Simulation summary

DyKP₄O₁₂ (C2/c, monoclinic) by DFT-r2SCAN → K-site V_zz -1.45 ×10²¹ V/m², asymmetry parameter of the electric field gradient at K 0.34, magnitude of the K quadrupole coupling constant 2.11 MHz, maximum potassium nuclear quadrupole resonance (NQR) frequency 1.08 MHz
calcium iron chloride (Ca₃FeCl₈) (C222, orthorhombic) by r2SCAN+U+rVV10 → hole eff. mass (c direction) 6.1 m_e, m*_h,a 11 m_e